First-principles data

Within LAK on r²SCAN geometries, an O atom (bonded to 2 Ga and 1 Zn; 3.31 Å from the defect) at an O vacancy holding one H (charge -1; as H on metal; the missing O was bonded to 1 Ga and 2 Zn; nearest metals Zn at 1.2 Å, Zn at 1.8 Å, Ga at 1.9 Å, Zn at 3.3 Å and Ga at 3.8 Å) in InGaZnO4 in a low-density amorphous state at 5.53 g/cm³ (remark: such values missed their lab check; a learned potential made the glass; it may ionize in a larger cell; metals trap two of the electrons, and in HSE06 such forms are almost never as stable as charge +1) is found to have a ¹⁷O C_Q of 4.08 MHz.
Within r²SCAN+rVV10, a shorted capacitor of tetragonal (P4mm) PbZr0.5Ti0.5O3 (001) between Ni(001) electrodes (16 cation planes thick, ending in (Zr,Ti)O2 below and PbO above, ordered alloy, fcc Ni strained to fit the film, single domain, polarized toward the top interface, at the interface that the polarization points away from) (remark: not checked against measurements) is found to have a Ti(film)–Ni(electrode) contacts per unit interface area of 12.6 per nm², a minimum Ti(film)–Ni(electrode) interatomic distance d_min of 2.91 Å and an average contact length d_avg from titanium in the film to nickel in the electrode of 2.93 Å.
Within PBE0-D3(BJ)//ωB97X-D3(BJ), the gas-phase protolysis TaH3Cp2 + N2H4 → TaH2(NH2NH)Cp2 + H2 (remark: the same calculation in ωB97M-V missed its lab check on activation energies; part of the path wasn't followed, so the barrier may be higher) is found to have an enthalpy of the singlet transition state relative to the separated reactants at 298 K of 183.8 kJ mol⁻¹.
Within PBE0-D3(BJ)/SMD//B3LYP-D4, the aqueous oxidation of the Si-Si bond of SiH2(NH2)-SiH3 (a cluster model of silicon-rich nitride) by H2O2 (3 further explicit waters, etchant at 1 mol/L, multistep oxidation) (remark: this method missed its lab check; probably overstates the barrier, as another protonated group would leave first) is found to have a Gibbs free energy barrier at 25 °C (largest rise from the reactants or any preceding minimum) of 62.0 kJ mol⁻¹ and a log10 of the pseudo-first-order Eyring rate constant per bond in s⁻¹ at 25 °C and 1 mol/L etchant of 1.9.
Within r2SCAN meta-GGA, O-site C in monoclinic ZrO2 (on the O site with 3 Zr neighbours at a mean 2.09 Å, net spin 0 μB at charge +4 and 1 μB at charge +3) (remark: it has rearranged away from the named sites; such values missed their lab check) is found to have a spectral width of the emission at T = 0 K (e⁻ capture, initial q = +4) of 0.54 eV.
The Sn-Te pair (Sn_Si–Te_Si) in diamond cubic Si (space group Fd-3m, no. 227) (charge +1, spin 1/2, about C3v symmetry, nucleus: Si with 4 Si at 2.35 to 2.36 Å, 4.47 Å from the atom with the most spin, mean of 3 alike) was studied in r²SCAN on HSE06 geometries (remark: probably depends on the cell's size; the isotropic part lacks core polarization), where its ²⁹Si isotropic hf coupling (Axx + Ayy + Azz)/3 equals -17.2 MHz and its axial spin-dipolar term b of the ²⁹Si A-tensor (A∥ = a_iso + 2b) equals 0.12 MHz.
Within r2SCAN meta-GGA, Re interstitial in a-Ru70Ta30 (relaxed from the largest voids, mean over sites) (remark: not checked against measurements; a learned potential made the glass) is found to have a formation energy in the Re-rich limit (bulk Re reference) of 0.29 eV and a solution energy at the transition state of the lowest-barrier hop (bulk Re reference) of 1.93 eV.
Al_6 on clean RuO2(110) (lowest heaped or upright form) was studied in DFT (PBEsol) (remark: the slab's magnetism may be an artefact), where its r_min(Al-Al) within the cluster equals 2.51 Å, its shortest distance to a surface O atom equals 1.76 Å, its total Bader charge of the cluster equals 7.95 e, its Hirshfeld net spin population N↑ − N↓ of the cluster equals 0.0 μB and its adhesion energy relative to the free cluster frozen in its supported geometry (positive = bound) equals 16.86 eV.
Within LAK on r²SCAN geometries, a Zn atom (bonded to 5 O; 3.37 Å from the defect) at interstitial H (charge +1; as a hydroxyl; nearest metals Zn at 2.5 Å, In at 2.6 Å, In at 2.6 Å, In at 3.3 Å and Zn at 3.4 Å) in amorphous phase of In-Ga-Zn-O with 4:1:1 cation stoichiometry (remark: such values missed their lab check; a learned potential made the glass; the sign means little, as η is near 1) is found to have an electric quadrupole interaction constant C_Q(⁶⁷Zn) of 6.5 MHz.
Within transition-state theory on r²SCAN+rVV10, the reaction Si-O + CH3OH → Si-OCH3 + H-O of one molecule with one Si-O bond in organosilicate glass (SiCOH) with 25% of its bridges as Si-CH2-Si (Si32C16O48H32 model) (at one 1.63 Å bond picked for a low transition state, with the attacked Si bonded to 4 O, and the leaving O to 2 Si at an angle of 134° to the bond) (remark: not checked against measurements; the glass is a bond-switching model; no tunnelling or back reaction) is found to have a log10 of the attempt frequency in s⁻¹ at 900 °C, including the zero-point energy factor of 11.9.
the surface reaction cyclo[CH2CH2CH2CH2CH2]* -> cyclo[CH2CH2CH2CH2CH]* + H* on the (131) face of C54 TiSi2, Si/Ti-terminated, in the a < b < c setting was studied in r²SCAN+rVV10//rev-vdW-DF2 (remark: the same calculation in rev-vdW-DF2 missed its lab check), where its forward barrier Ea,fwd, referenced to the adsorbed reactant equals 0.78 eV and its TS energy vs. gas-phase reactant equals -0.07 eV.
atomic N adsorbed on GaN(0001), with H on three in four of the top Ga atoms (coverage 0.95 per nm²) was studied in r²SCAN+rVV10 (remark: the slab has an unscreened polarization field; at best metastable, as a reacted form is lower in r2SCAN+rVV10; a bond of the surface opens), where its Bader charge on the adsorbate (net, positive for electron loss) equals -0.74 e, its VL shift upon adsorption equals -0.04 eV and its size of the Hirshfeld-partitioned spin moment on the adsorbed species equals 0.60 μB.
a single Ag adatom on Cu(111) under 1.5% of biaxial compression was studied in transition-state theory on RPBE with r²SCAN+rVV10's prefactor (remark: not checked against measurements; only a scale, as the barrier is under 3 kT), where its hop frequency per pathway in the easiest direction at 25 °C equals 3.3e+11 s⁻¹, its hop frequency per pathway in the easiest direction at 100 °C equals 4.3e+11 s⁻¹, its hop frequency per pathway in the easiest direction at 250 °C equals 5.7e+11 s⁻¹ and its hop frequency per pathway in the easiest direction at 400 °C equals 6.7e+11 s⁻¹.
Within r2SCAN meta-GGA, Mg-for-W substitution at the (112)[1-10] symmetric tilt grain boundary in WSi2 with the C11b structure (substituting on the most open W site, one solute atom per 0.82 nm²) (remark: not checked against measurements) is found to have a segregation energy relative to a substitutional site in bulk WSi2 (negative = favorable segregation) of -1.27 eV.
Ta(CH3)3Cl2* → Ta(CH3)3Cl* + Cl* on the Al-terminated Al3Ta(110) surface with 3.6 CH3CH(CH2)CH3/nm² preadsorbed (1.4 nm² cell) was studied in rev-vdW-DF2 (remark: the barrier may be too high, as the path starts above the reactants' lowest state; the saddle has no imaginary mode on a rigid slab; the layer rearranges into a higher form than its reference, and a lower one may exist), where its r(Ta···Cl) of the scissile bond in the transition structure equals 4.01 Å, its net Bader charge on the adsorbate in the activated complex equals -0.45 e and its ZPE correction to the forward barrier equals -0.10 eV.
Within DFT (PBEsol), diffusion of the pair of substitutional S and a vacancy on Ni sites along the Σ5 (210)[001] symmetric tilt grain boundary in CsCl-type NiAl (remark: not checked against measurements; a lower path may exist) is found to have a migration barrier along [1-20] of 2.50 eV.
An In atom (bonded to 6 O; to 5 O without the defect; 3.58 Å from the defect) at an O vacancy holding two H (charge 0; as two H on metals; the missing O was bonded to 3 In and 1 Zn; nearest metals In at 1.7 Å, Zn at 2.3 Å, In at 2.4 Å, In at 2.7 Å and In at 3.6 Å) in amorphous In-Zn-O with In:Zn = 1:3 was studied in r2SCAN meta-GGA (remark: such values missed their lab check, which had only other elements; a learned potential made the glass; the sign means little, as η is near 1), where its ¹¹⁵In nuclear quadrupole coupling constant (C_Q) equals 227 MHz and its quadrupole asymmetry parameter η equals 0.99.
the transition state of the gas-phase reaction Hf(CH3O)(MeCp)2(CH3) + Si(O)(OSiH3)2 → Hf(OSi(OSiH3)2(cyclo[C(CH3)CHCHCHCH]))(CH3O)(MeCp)(CH3) (singlet path; second reactant: a molecular model of a silanone, which is an Si=O; surface modeled: silica) was studied in ωB97X-D3(BJ), where its magnitude of the imaginary wavenumber equals 99 1/cm and its q_Hirshfeld (first reactant fragment) equals -0.13 e.
Within LAK on r²SCAN geometries, an O atom (bonded to 1 In and 3 Zn; 2.59 Å from the defect) at interstitial H (charge -1; as H on metal; nearest metals Zn at 1.7 Å, Zn at 1.8 Å, Zn at 2.9 Å, Zn at 2.9 Å and In at 3.1 Å) in amorphous phase of In-Ga-Zn-O with 5:1:6 cation stoichiometry (remark: such values missed their lab check; a learned potential made the glass; usually not the lowest form at this charge) is found to have a ¹⁷O C_Q of 1.73 MHz.
Within HSE06 hybrid DFT, the Si-Si pair (Si_Hf–Si_Hf) in HfSiO4 (space group I41/amd, no. 141) (charge -1, spin 1/2, about C1 symmetry, nucleus: Si with 4 O at 1.67 to 2.07 Å, part of the defect and with the most spin) (remark: this charge is never the stable one) is found to have a N↑ − N↓ in the atom's Voronoi cell of 0.577 electrons, a PAW-sphere s spin population of the atom of 0.175 electrons, a p-orbital spin population in the atom's PAW sphere of 0.160 electrons and a d-projected spin magnetization within the atom's PAW sphere of 0.014 electrons.
Within HSE06 on r²SCAN geometries, (110) cleavage of BaZrO3 (space group Pm-3m, no. 221) (cubic perovskite structure, with a stepped cut in a cell of 5.95 × 8.41 Å) (remark: not checked against measurements) is found to have a work of cleavage into two relaxed surfaces with the energetically most favourable structure found at the r2SCAN level of 2.48 J m⁻².
An O atom (bonded to 1 In, 1 Ga and 1 Zn; 4.00 Å from the defect) at an O vacancy holding two H (charge 0; as two H on metals; the missing O was bonded to 1 Ga and 3 Zn; nearest metals Ga at 1.6 Å, Zn at 2.1 Å, Zn at 2.2 Å, Zn at 2.7 Å and Zn at 3.4 Å) in amorphous phase of In-Ga-Zn-O with 1:3:6 cation stoichiometry was studied in HSE06 on r²SCAN geometries (remark: such values missed their lab check; a learned potential made the glass), where its ¹⁷O C_Q equals 4.18 MHz.
Ge(100)-(2×1), with one Cl on each dimer atom, after replacing 1.6 Cl per nm² by F (1.28 nm² cell) was studied in HSE06//r²SCAN+rVV10 (remark: r2SCAN+rVV10 missed its lab check on level shifts), where its E_HOMO of the slab's top half (vs. vacuum level) equals -6.82 eV and its LUMO level of the upper half of the slab relative to vacuum equals -5.10 eV.
Within PBEsol ΔSCF on r²SCAN+rVV10 geometries, a Cl atom (bonded to Ge; 2.1 Å above the adsorbate-free surface's top heavy atom; one of 2 alike) of intact adsorbed GeCl4 on 0.25 ML O(fcc)/Ir(111)-(2×2) (coverage 0.98 per nm²) (remark: its lab check passed, but had no case like this; at best metastable, as a reacted form is lower) is found to have a Cl 2p3/2 BE (vs. EF, one-point calibration to experiment) of 198.25 eV.
In-site Ga in cubic In2O3 (in its lowest form at each charge) was studied in HSE06 hybrid DFT (remark: the supercell may bias an open shell's anisotropy; not checked against measurements), where its (+1/0) charge transition level above the VBM at -1.5% hydrostatic volume change equals 0.200 eV, its (+1/0) charge transition level above the VBM at +1.5% hydrostatic volume change equals 0.264 eV, its (+1/0) transition level above the valence band maximum under -2% biaxial (001) in-plane strain, for the lowest-energy orientation equals 0.269 eV, its (+1/0) transition level above the valence band maximum under +2% biaxial (001) in-plane strain, for the lowest-energy orientation equals 0.325 eV, its ε(+1/0) − E_VBM for the lowest-energy orientation under [110] uniaxial stress at -1% strain equals 0.233 eV and its ε(+1/0) − E_VBM for the lowest-energy orientation under [110] uniaxial stress at +1% strain equals 0.243 eV.
Within PBE0-D3(BJ)/SMD//B3LYP-D4, Si–Si bond breaking by F⁻ attack on Si(SiH3)(OH)2-SiH3 in water (cluster model for Si) (6 further explicit waters, etchant at 1 mol/L, associative path) (remark: this method missed its lab check) is found to have a relative free energy of the product complex (PC) at 25 °C, with the sum of the isolated reactants set to zero of -80.6 kJ mol⁻¹.
Within r²SCAN on r²SCAN+rVV10 geometries, a Si atom (in ClH2Si; bonded to 2 H and Cl, and to O of the surface) of reacted SiH2Cl2 (split into ClH2Si (on O) and Cl (on Al)) on clean amorphous Al2O3 (coverage 0.90 per nm²) (remark: one small patch, and a learned potential made the glass; other products may be lower) is found to have a Bader atomic charge q(Si) in the electronic ground state of 2.83 e, a Q_Bader of Si (final state, incl. core-hole charge) of 2.33 e and a ΔN_Bader of the adsorbate (core-hole state minus ground state, overestimates charge transfer) of 0.25.
Within HSE06 on r²SCAN geometries, an O atom (bonded to 4 Zn; 2.29 Å from the defect) at an O vacancy holding one H (charge +1; as H on metal; the missing O was bonded to 1 Ga and 3 Zn; nearest metals Ga at 1.7 Å, Zn at 2.0 Å, Zn at 2.3 Å, Zn at 2.4 Å and Zn at 3.4 Å) in amorphous Ga-Zn-O with Ga:Zn = 1:5 (remark: such values missed their lab check; a learned potential made the glass) is found to have a ¹⁷O C_Q of 2.62 MHz.
Within ωB97M-V/SMD//B3LYP-D4, the fourth transition state in the aqueous cleavage of the Si-O bond of SiF3-OHf(OH)3 (a cluster model of a silicate of Hf) by water (3 further explicit waters, in pure water, associative path; at this point: H transfer) is found to have a Si–O(leaving group) Wiberg bond index of 0.45, an IAO charge on the central Si atom of 1.95 e and an IAO charge q(O) of the leaving atom of -0.83 e.
Within r²SCAN+rVV10, the P21/c monoclinic phase of ZrO2 with Ca dopants on 6.25% of cation sites and Mo co-dopants on 6.25% (stress-free, one quasi-random Zr28Ca2Mo2O64 cell) (remark: not checked against measurements) is found to have a K_VRH of 149 GPa and a shear modulus G (VRH) of 85 GPa.
Ge-site Cu in rutile GeO2 (charge -2, spin 1/2, about C2h symmetry, nucleus: Ge with 6 O at 1.80 to 1.93 Å, 2.83 Å from the atom with the most spin, mean of 2 alike) was studied in r²SCAN on HSE06 geometries, where its germanium-73 quadrupole coupling constant (QCC) equals -27.9 MHz and its N↑ − N↓ in the atom's Voronoi cell equals 0.000 electrons.
A vacancy of P next to interstitial H in zinc-blende GaP (space group F-43m) (charge -1, spin 1/2, about Cs symmetry, nucleus: P with 4 Ga at 2.35 to 2.40 Å, 2.4 Å from the atom with the most spin) was studied in DD-PBE0 on HSE06 geometries (remark: the isotropic part lacks core polarization), where its isotropic ³¹P hyperfine coupling constant equals 192 MHz and its ³¹P anisotropic hyperfine coupling constant b (A∥ = a + 2b) equals 19.4 MHz.